- asymmetric-dimer Si0.5Ge0.5(100)-p(2×2) dosed from the pristine state to 4.9 adsorbed HF per nm², removal of one surface atom as GeF4(g), 1.23 nm² cell: RPBE//r2SCAN+rVV10 (remark: not checked against measurements; a rebuilt layer, which a real surface needn't reach; an upper bound; one random arrangement of the alloy) energy of removal at the most favourable site found, using surface ligands where any are needed 6.02 eV
- GaAs [F-43m], ordered alloy with Te on 1 of 8 As sites, neutral Ga8As7Te cell of symmetry F-43m: GGA-PBEsol average cell edge a reduced to the host unit cell 5.756 angstrom
- interstitial H near the amorphous SiO2/β-Ga2O3(010) interface, 2.1 Å into the β-Ga2O3 from interface 2, bonded to 1 O at charge +1, bonded to 1 O at charge -1: HISS (remark: one site in one model; shallow levels aren't counted; the H stays a proton, with its electrons on the stack's own atoms) stable charge with the Fermi level at the VBM of β-Ga2O3 1 e, stable charge with the Fermi level at the CBM of β-Ga2O3 -1 e
- a-Ga-Zn-O (cation ratio Ga:Zn = 1:5), O atom (bonded to 1 Ga and 3 Zn; 2.55 Å from the defect) (the lower in coupling of 2 such) at an O vacancy with one H 2.4 Å away (charge -1; as H on metal; the missing O was bonded to 4 Zn; the metals nearest to the vacant site are Zn at 1.6 Å, Zn at 1.6 Å, Zn at 1.8 Å, Zn at 2.3 Å and Zn at 3.2 Å): LAK on r2SCAN geometries (remark: such values missed their lab check; a learned potential made the glass; the structure isn't a minimum in HSE06; it may ionize in a larger cell; metals trap two of the electrons, and in HSE06 such forms are almost never as stable as charge +1) nuclear quadrupole coupling constant C_Q of ¹⁷O 2.44 MHz
- h-BN, nearest-neighbor O_N–O_N pair, at the measured lattice, charge 0: r2SCAN meta-GGA q_Bader(B) for one atom 1.6 Å from the defect center 1.54 e, q_Bader(B) for one atom 1.7 Å from the defect center 2.27 e, q_Bader(B) for one atom 1.9 Å from the defect center 2.27 e, q_Bader(N) for one atom 2.1 Å from the defect center -2.22 e, q_Bader(N) for one atom 2.4 Å from the defect center -2.20 e, q_Bader(B) for one atom 2.4 Å from the defect center 2.27 e
- gas-phase dissociation AsH2(hmds)⁻ (in loosely held pieces) → AsH2 + hmds⁻, hmds: bis(trimethylsilyl)amido: ωB97M-V//ωB97X-D3(BJ) (remark: not checked against measurements) ΔE of dissociation at 0 K 0.41 eV
- HfB2 [No. 191], Fe in solid solution, rich limits set by the pure elements or spontaneous vacancies, ignoring other compounds: r2SCAN meta-GGA (remark: not checked against measurements; may not be converged with the cell's size; this route is in doubt) Hf-rich equilibrium activation enthalpy of interstitial diffusion, with its most stable site as the zero of energy 6.89 eV, B-rich equilibrium activation enthalpy of interstitial diffusion, with its most stable site as the zero of energy 9.00 eV
- TiN/AlN/TiN stack in short circuit ((0001)-oriented wurtzite film, Ti-terminated (111) electrodes), 8 cation planes thick, rock-salt TiN strained to fit the film, abrupt single-domain model, with 1 N added for each outermost cation at its top interface, polarized away from the top interface, at the interface that the polarization points toward: r2SCAN+rVV10 (remark: not checked against measurements; an electrode reconstructed; the film reconstructed here) distance along the interface normal from the film's last cations to the 1st electrode layer 2.24 angstrom, buckling Δz of the first electrode plane 0.00 angstrom, electrode Bader charge (half nearest the interface) 5.64 e/nm², mean Bader charge on the outermost nitrogen atoms of the film -2.41 e, maximum height of the film's N atoms above its outermost cation plane -0.61 angstrom
- initially bare TiN(100), then modified (N replaced by O: 5.6 per nm²), recoil ejection of TiO2 from the surface, kick along the outward normal to the group TiO2 as a whole with ligands that it shared with its neighbours, which has 3 Ti-N and 8 O-Ti bonds to the surface and whose Ti lies 0.27 Å below the highest atom, 0.71 nm² cell at 0 K, one trajectory after a recoil of 17.42 eV: r2SCAN molecular dynamics magnetisation integrated within the TiO2 group's atomic spheres at t = 79.86 fs 0.81 μB, magnetisation integrated within the TiO2 group's atomic spheres at t = 99.89 fs 0.07 μB, magnetisation integrated within the TiO2 group's atomic spheres at t = 122.47 fs 0.26 μB
- clean AlSb (110), reaction AsH2C(CH3)3(g) → AsHC(CH3)3* + H* (dissociative adsorption; AsHC(CH3)3 goes to the Al atom and H to the Sb atom) at two bonded surface atoms (bare Al and bare Sb), 1.61 nm² cell: transition-state theory on HSE06-D3(BJ)//r2SCAN+rVV10 (remark: r2SCAN+rVV10 missed its lab check on barriers) lg(k/s⁻¹), adsorbed state → TS, at 400 °C 3.5, lg(k/s⁻¹), adsorbed state → TS, at 550 °C 5.3, lg(k/s⁻¹), adsorbed state → TS, at 700 °C 6.5
- otherwise H-covered 3C-SiC(001)-2×1, reaction SiHCl3(g) → SiCl3* + H* (dissociative adsorption) at the two atoms of one dimer (bare Si and bare Si), 1.52 nm² cell: transition-state theory on r2SCAN+rVV10 (remark: this method missed its lab check on barriers) log10 r (r in s⁻¹ per free site), from the gas phase at 1 Torr and 1100 °C 1.7, log10 r (r in s⁻¹ per free site), from the gas phase at 1 Torr and 1350 °C 1.8, log10 r (r in s⁻¹ per free site), from the gas phase at 1 Torr and 1600 °C 1.9, lg(k/s⁻¹), adsorbed state → TS, at 1100 °C 11.1, lg(k/s⁻¹), adsorbed state → TS, at 1350 °C 11.3, lg(k/s⁻¹), adsorbed state → TS, at 1600 °C 11.4
- Ta2N [No. 162], Be diffusion by exchange with a vacancy, on Ta's site, paired with a vacancy of Ta: RPBE on r2SCAN geometries (remark: not checked against measurements; activation energies built on it missed their lab check) migration barrier within the (001) plane 2.98 eV, upper bound on the barrier to 3D long-range migration, E_m 3.34 eV, highest transition-state energy among the impurity hops, referenced to the ground-state impurity–vacancy complex 2.98 eV
- amorphous In-Ga-Zn oxide (In:Ga:Zn = 5:1:6), O atom (bonded to 3 In and 1 Zn; 2.98 Å from the defect) at an O vacancy with one H 3.3 Å away (charge -1; as H on metal; the missing O was bonded to 2 In and 2 Zn; the metals nearest to the vacant site are In at 1.6 Å, Zn at 1.8 Å, Zn at 2.0 Å, Zn at 2.3 Å and Zn at 3.6 Å): LAK on r2SCAN geometries (remark: such values missed their lab check; a learned potential made the glass; it may ionize in a larger cell; metals trap two of the electrons, and in HSE06 such forms are almost never as stable as charge +1) nuclear quadrupole coupling constant C_Q of ¹⁷O 2.48 MHz
- hydroxylated monoclinic HfO2 (-111) with terminal and bridging OH densities of 2.3 and 2.3 nm⁻² respectively, reaction O-H* + SiH(NMe2)3 → O-SiH(NMe2)2* + HNMe2 (first ligand exchange), 1.31 nm² cell: r2SCAN+rVV10 (remark: this method missed its lab check on barriers; a higher saddle may lie on the way) forward barrier from the adsorbed state 0.44 eV, ΔE‡ relative to separated reactants -0.87 eV
- antipolar Hf0.5Zr0.5O2, orthorhombic, SG 61 (Pbca), clamped to the polar phase's (011) plane at +1% biaxial strain, in its own lowest orientation, one quasi-random Hf16Zr16O64 cell: r2SCAN meta-GGA (remark: not checked against measurements) calculated bandgap energy 4.5 eV
- MnP-type NiSi with Mn substituted on Si sites at the (101) twin boundary, one solute atom per 1.01 nm²: GGA-PBEsol (remark: not checked against measurements) E_seg at the most stable segregation site, relative to a substitutional site in bulk NiSi (negative if bound) -0.34 eV
- MgO, Fe diffusing interstitially, path: the lowest for long-range travel, charge +2: GGA-PBEsol (remark: a rival form or path lies close; not checked against measurements) ΔV_m (> 0 if the migration barrier rises under compression) 1.0 Å^3
- a-In-Ga-O (cation ratio In:Ga = 2:1), O atom (bonded to 2 In and 2 Ga; to 2 In and 1 Ga without the defect; 3.94 Å from the defect) at an O vacancy holding one H (charge -1; as H on metal; the missing O was bonded to 2 In and 1 Ga; nearest metals Ga at 1.8 Å, In at 2.0 Å, In at 2.4 Å, In at 3.4 Å and In at 3.5 Å): LAK on r2SCAN geometries (remark: such values missed their lab check; a learned potential made the glass; it may ionize in a larger cell; metals trap two of the electrons, and in HSE06 such forms are almost never as stable as charge +1; includes a lasting rearrangement of the glass) nuclear quadrupole coupling constant C_Q of ¹⁷O -1.80 MHz
- low quartz (SiO2), nearest-neighbor B_Si–Li_i pair, charge -1, spin 1/2, about C1 symmetry, nucleus: Si with 4 O at 1.60 to 1.63 Å, 3.17 Å from the atom with the most spin: r2SCAN on HSE06 geometries (remark: this charge is never the stable one) Voronoi spin population of the atom 0.014 electrons
- amorphous multicomponent oxide with In, Ga and Zn cations in a mole ratio of 1:1:2, hydroxyl's O at an O vacancy holding two H (charge +2): r2SCAN ΔSCF (remark: a learned potential made the glass; without the cell's charged background, about 0.2 eV higher per unit of positive charge; some sites include a lasting rearrangement of the glass) site-averaged O 1s CLS (8 sites, site BE minus mean O BE in the defect-free film) 1.65 eV, ΔBE(O 1s) relative to the O mean in the defect-free film (min of 8 sites) 1.12 eV, O 1s binding energy minus its mean over O atoms in the defect-free film, highest of 8 sites 1.98 eV
- surface-fluorinated wurtzite ZnO(10-10), θ(F) = 11.9 nm⁻², ligand transfer F* + CF3COOH → CF3COO* + HF, which hands CF3COO to a top Zn atom (originally bonded to 4 F and 1 O), 1.34 nm² cell: rev-vdW-DF2//r2SCAN+rVV10 (remark: not checked against measurements; the surface is metastable, as it has a lower form) adsorption energy before reaction (negative if bound) -0.80 eV, ΔE from separated reactants to adsorbed products, prior to desorption -0.50 eV, ΔE (separated reactants → separated products, most stable surface structure found) -0.12 eV
- gas-phase ligand transfer SiH2Cl2 + SiH4 → SiH3Cl + SiH3Cl: PBE0-D3(BJ)//ωB97X-D3(BJ) (remark: not checked against measurements) ΔH‡(298 K) relative to separated reactants on the singlet surface 159.6 kJ mol⁻¹
- monoclinic ZrO2 [No. 14], Os_Zr, charge +1, spin 3/2, about C1 symmetry, nucleus: Zr with 7 O at 2.04 to 2.35 Å, 3.38 Å from the atom with the most spin: PBEsol on HSE06 geometries Voronoi spin population of the atom 0.013 electrons
- the reaction 2 MoOCl4(g) + 21/2 SiH2Cl2(g) → MoSi2(s) + MoO2Cl2(g) + 3/2 SiCl4(g) + 7 SiHCl3(g) + 7 H2(g): ωB97M-V with measured sublimation enthalpies and rev-vdW-DF2's formation energy of the solid (remark: this method missed its lab check) enthalpy of reaction at 298 K -8.16 eV
- a single Al adatom at an A step (with a square microfacet), with In in every second site of its edge, of Al(111): transition-state theory on RPBE with r2SCAN+rVV10's prefactor (remark: the same calculation in r2SCAN+rVV10 missed its lab check on barriers; the adatom is metastable, as it's lower once it enters or rearranges the surface; the added element's arrangement is assumed) jump rate per path parallel to the step at its foot, 25 °C 8.9e+07 s⁻¹, jump rate per path parallel to the step at its foot, 100 °C 8e+08 s⁻¹, jump rate per path parallel to the step at its foot, 250 °C 9.7e+09 s⁻¹, jump rate per path parallel to the step at its foot, 400 °C 3.9e+10 s⁻¹
- W at an Cu site in a-Cu50Zr50, mean over sites: RPBE on r2SCAN geometries (remark: not checked against measurements; a learned potential made the glass) E_sub with μ_W and μ_Cu set to the bulk elements 1.09 eV
- a bilayer of GaSe-type In2SSe (S-In-In-Se from the bottom) on InSe in AbbA BaaB stacking, sites lettered from the bottom, anions in capitals, strained to a common lattice: optB86b-vdW (remark: not checked against measurements; sensitive to the choice of valence shells) distance from the top atomic plane of the lower layer to the bottom atomic plane of the upper layer 3.022 angstrom
- reactant complex of the gas-phase abstraction Hf(N(CH3)2)3Cp + OH → Hf(CH3NCH2)(N(CH3)2)2Cp + H2O, doublet: ωB97M-V//ωB97X-D3(BJ) (remark: not checked against measurements) relative enthalpy at 298 K (vs. separated reactants) -211.6 kJ mol⁻¹
- P3̅m1 HfS2 with Re at 6.2×10²⁰ cm⁻³ on 4.17% of Hf sites, bulk layered crystal, periodic array of neutral dopants, at the undoped r2SCAN+rVV10 lattice, no spin-orbit coupling: LAK on r2SCAN+rVV10 geometries (remark: not checked against measurements) root-mean-square matrix element for electron scattering by dopants, multiplied by the cell volume, at wavevector transfer 1.00 Å⁻¹ and 0.00 eV from the band edge 13 eV Å³
- interstitial Ni in a-SiCN:H with 21 at.% H, charge +2, mean over cells' lowest sites: r2SCAN meta-GGA (remark: this method missed its lab check; the glass is a bond-switching model; the guest binds to a flaw of the glass in some cells) nearest-neighbor distance of Ni 1.84 angstrom
- Mg substituting for Hf at the 180° domain wall on (100) in ferroelectric orthorhombic (Pca2_1) HfO2, with the tetragonal pattern kept and the polar layers in register, charge -2, defect at (0, 0, 0) of the non-polar parent's cell, one defect per 51 Å² of wall: PBEsol on r2SCAN+rVV10 geometries (remark: not checked against measurements; uncorrected for its images' field, which can attract the wall) magnitude of ΔE between the domains on either side of the wall 0.005 eV
- CoSi2 [No. 225], Rh_Co, rich limits set by the pure elements or spontaneous vacancies, ignoring other compounds: PBEsol on r2SCAN geometries (remark: not checked against measurements) dissolution energy of Rh from bulk Rh (Co-rich) 0.14 eV, dissolution energy of Rh from bulk Rh (Si-rich) -1.60 eV